Computed values

crystal; symmetry; system; theory; result
Ag3Ir5S9; P31m, no. 157; -; HSE06; "computed band gap in the presence of spin-orbit coupling 1.56 eV; theoretical density 8.07 g/cm³; formation energy ΔEcp relative to the most competing phases 64 meV atom⁻¹"
Ba2ZnSe3; Pnma, no. 62; temperature: 300, bands: hse06, carriers: holes, doping: 19; perturbation theory (r2SCAN); electronic contribution to the dielectric constant as entered in AMSET 5.6